Computed values

Compound  Case  Method  Remark  Result
α-cristobalite SiO2(101) with 4.9 single silanols per nm²  C atom (in C16H36MgN4; bonded to 3 H and C; C-C 1.50 Å; one of 2 alike) of reacted bis(N,N'-diisopropylacetamidinato)magnesium (turned into C16H36MgN4 (with H2 from the slab, on O)), coverage 0.61 per nm²  PBEsol ΔSCF on r2SCAN+rVV10 geometries  its lab check passed, but had no case like this; other products may be lower  BE(C 1s) relative to E_vac of the surface prior to adsorption (single-line experimental calibration) 291.50 eV
Ru(0001) with 1 ML of H in fcc sites  C atom (bonded to 3 H, and to 3 Ru of the surface) of intact adsorbed CH2, coverage 0.99 per nm²  PBEsol ΔSCF on r2SCAN+rVV10 geometries  a bond of the surface opens  C 1s binding energy (referenced to the Fermi level, calibrated to one measured line) 284.05 eV
amorphous HfO₂ bearing 6.7 OH groups per square nanometer  C atom (bonded to 3 H and C) of intact adsorbed MeCHO, coverage 0.84 per nm²  HSE06 ΔSCF on r2SCAN+rVV10 geometries  its lab check passed, but had no case like this; one small patch, and a learned potential made the glass; a bond of the surface opens  BE(C 1s) relative to E_vac of the surface prior to adsorption (single-line experimental calibration) 289.61 eV
amorphous Al₂O₃ bearing 7.2 OH groups per square nanometer  C atom (bonded to H and 2 C; one of 5 alike) of intact adsorbed aniline, coverage 0.90 per nm²  HSE06 ΔSCF on r2SCAN+rVV10 geometries  one small patch, and a learned potential made the glass; the surface is metastable, as it has a lower form  BE(C 1s) relative to E_vac of the surface prior to adsorption (single-line experimental calibration) 290.27 eV